DFT results

hexagonal Ba₅La₃O₁₅TaZn₃ (space group P6₃mc, #186) by r²SCAN => formation energy -2.93 eV atom⁻¹
orthorhombic lanthanum yttriate (space group Pnma, #62) by HSE => formation energy -3.59 eV atom⁻¹
In4Te2S (space group P2/m) by r²SCAN+rVV10 => formation energy -0.42 eV atom⁻¹
cubic O₆ScY₃ (space group Ia3̄, #206) by r²SCAN0 => formation energy -3.90 eV atom⁻¹
monoclinic Be₁₃S₁₆Zn₄ (space group C2, #5) by r²SCAN => formation energy -1.10 eV atom⁻¹
trigonal nickel dichloride (space group P3̄m1, #164) by HSE06+D3 => formation energy -1.32 eV atom⁻¹ [lab value: NiCl2 (CdCl2 type, R-3m): formation enthalpy = -305.5 kJ/mol]
trigonal Ni₄O₉V₂ (space group P3̄c1, #165) by r²SCAN+U => formation energy -1.74 eV atom⁻¹
orthorhombic As₂Cs₂InNa (space group Ibam, #72) by r²SCAN+rVV10 => formation energy -0.69 eV atom⁻¹